DFT results

Within r2SCAN, cadmium selenide (CdSe) in Fm-3m (uniaxial strain ε = -1.5% along [001]) is found to have a mass per unit volume of 6.942 g/cm3, a mean distance to the closest neighbouring atom of 2.803 Å, a shortest Cd–X distance (X in the first shell) of 2.803 Å, a longest Cd–X distance (X = first-shell neighbor) of 2.858 Å and an average transverse strain of 0.428 %. In experiments on unstrained CdSe (cadmoselite, wurtzite type, P63mc), the density is 5.66 g/cm³ (X-ray density).
Pb₂CdBr₆ in P-31m was studied in r2SCAN+rVV10, where its lattice parameter a equals 7.401 Å, its cell parameter along the c axis equals 6.340 Å, its mass per unit volume equals 5.557 g/cm3, its mean distance to the closest neighbouring atom equals 2.858 Å, its shortest Br–X distance (X in the first shell) equals 2.808 Å and its longest Br–X distance (X = first-shell neighbor) equals 3.035 Å.
Within PBEsol, Fe₂AlSi in P4/mmm is found to have a lattice parameter a of 2.778 Å, a cell parameter along the c axis of 5.580 Å, a mass per unit volume of 6.431 g/cm3 and a mean distance to the closest neighbouring atom of 2.385 Å.
Within MACE-MPA-0 (machine-learned potential), Zr₄CN in Cmmm is found to have a lowest zone-centre optic mode frequency (negative when imaginary) of 45.09 cm^-1.